Calculated properties

According to r²SCAN, a lacunar spinel GaNb$_4$S$_8$(100) slab (terminated by 4 S over 2 Nb) has a specific surface energy of 0.40 J/m2.
According to r²SCAN, a stannite-type CFTSe(001) slab (terminated by a half layer of Cu over 2 Se) has a specific surface energy of 0.33 J/m2.
At the r²SCAN level, the (110) surface of Nb2B3 (Cmcm) (ending in Nb over Nb and B) shows a specific surface energy of 3.65 J/m2.
At the r²SCAN level, an YAu(010) slab (Cmcm, orthorhombic) (terminated by Y over Au) shows a specific surface energy of 1.05 J/m2.
According to r²SCAN, the (101) surface of Th2Au (I4/mcm) (ending in Th over Au) has a specific surface energy of 1.21 J/m2.
At the r2SCAN+rVV10 level, an InTe$_2$Se(001) slab (P2$_1$/m, monoclinic) (terminated by Te over Te and In) shows a specific surface energy of 0.21 J/m2.
At the r2SCAN+U level, the (100) surface of spinel MnFe2O4 (Fd-3m) (ending in half a plane of Mn over 2 O) shows a specific surface energy of 1.29 J/m2.
According to r²SCAN, an IrAl$_3$(10$\bar{1}$1) slab (P6$_3$/mmc, hexagonal) (terminated by Al over 2 Al) has a specific surface energy of 1.43 J/m2.